Calculated properties

Crystal, Symmetry, System, Theory, Result
ordered Sn0.125Ge0.75Si0.125, "R3m, no. 160", "+2% biaxial strain in the (11-20) plane, other dimensions held", GFN1-xTB (tight binding), DOS within ~0.2 eV of EF 0.047 states/eV per atom; strain energy per atom 9.293 meV atom⁻¹; half-trace of the in-plane stress tensor (compression negative) 2.829 GPa
SnPtSe4, -, 2D slab, HSE03, electron affinity (EA) 4.59 eV
ordered CdCl1.5Br0.5, "P3m1, no. 156", -, HSE06@PBE, calculated band gap 4.00 eV
δ′-Ti2N, -, +1% biaxial strain in the (100) plane, DFT-PBEsol, DOS within ~0.2 eV of EF 0.410 states/eV per atom; strain energy per atom 2.879 meV atom⁻¹; half-trace of the in-plane stress tensor (compression negative) 3.840 GPa